Computed values

Q: What does rev-vdW-DF2+SOC give for nickel(III) chloride (R3̄)?
A: The magnetization M is 0.2 Bohr magnetons per atom.